{"formula": "NpOs₂Si₂", "sg": "I4/mmm", "xc": "DFT (r2SCAN)", "sizes of spin moments (with spin-orbit coupling, Np) [μB]": 3.39, "net spin moment (with spin-orbit coupling) [μB per formula unit]": 3.49}
{"formula": "Na2CeUCl8", "sg": "P2/m", "xc": "r2SCAN+U", "field gradient Vzz (Na) [×10²¹ V/m²]": 0.43, "field gradient's asymmetry (Na)": 0.82, "quadrupole coupling size (Na) [MHz]": 1.07, "highest NQR line (Na) [MHz]": 0.592}
{"formula": "C12H12N2O4S2", "sg": "C2/c", "xc": "r2SCAN+rVV10", "electrons per atom (filled shells, N 2p)": 3.7, "band centre from the valence band top (filled shells, N 2p) [eV]": -6.38, "electrons per atom (filled shells, S 3p)": 4.3, "band centre from the valence band top (filled shells, S 3p) [eV]": -1.24}
{"formula": "TlCdAlF₆", "sg": "Imma", "xc": "DFT (r2SCAN)", "mean electron effective mass [electron masses]": 1.00}
{"formula": "C₁₃H₁₄BClN₄O₄", "sg": "P1̄", "xc": "r2SCAN+SOC", "valence spin splitting [meV]": 0.00, "valence spin splitting coefficient α [eV Å]": 0.00, "conduction spin splitting [meV]": 0.00, "conduction spin splitting coefficient α [eV Å]": 0.00}
{"formula": "Na₃AgNp₂Te₆", "sg": "C2/m", "xc": "r2SCAN+rVV10", "formation energy [eV per atom]": -0.99}
{"formula": "ZrTi7N8", "sg": "Fm-3m", "xc": "DFT (r2SCAN)", "remark": "metallic, and in good metals electrons carry most of the heat", "electronic thermal conductivity by Wiedemann Franz at 300 K [W/(m K)]": 36, "bulk over shear modulus": 1.53, "longitudinal sound speed [km/s]": 9.76, "transverse sound speed [km/s]": 5.76, "mean sound speed [km/s]": 6.39, "Debye temperature [K]": 887, "minimum lattice thermal conductivity [W/(m K)]": 2.6}
{"formula": "CaAgMgF₆", "sg": "P4₂nm", "xc": "DFT (r2SCAN)", "density [g/cm³]": 3.87}
{"formula": "TlScF4", "sg": "C2/c", "xc": "r2SCAN shifted to the HSE06 gap", "onset of direct absorption at 1 per μm [eV]": 5.82, "calculated onset above band gap [eV]": 0.31, "onset of direct absorption at 10 per μm [eV]": 5.91, "direct absorption at 589 nm [per μm]": 0.00, "efficiency of an ideal solar cell 0.5 μm thick by direct absorption [%]": 0.0}
{"formula": "ordered PdGe₀.₅Si₀.₅", "sg": "Pmn2₁", "xc": "DFT (r2SCAN)", "field gradient Vzz (Ge) [×10²¹ V/m²]": -6.72, "field gradient's asymmetry (Ge)": 0.10, "quadrupole coupling size (Ge) [MHz]": 31.8, "highest NQR line (Ge) [MHz]": 5.30, "field gradient Vzz (Si) [×10²¹ V/m²]": -2.40, "field gradient's asymmetry (Si)": 0.44}
{"formula": "CaMg₃", "sg": "Fm3̄m", "xc": "DFT (r2SCAN)", "unscreened plasma energy of free electrons [eV]": 5.05, "lowest plasmon [eV]": 10.35, "plasmonic quality −ε1/ε2 at 633 nm": 0.92, "sunlight absorbed by an opaque piece [%]": 27, "daylight through a 10 nm film [%]": 26, "mean interband ε2 from 800 to 2500 nm": 39}
{"formula": "YGe₂NbO₈", "sg": "I4̄m2", "xc": "DFT (r2SCAN)", "mean electron effective mass [electron masses]": 3.00}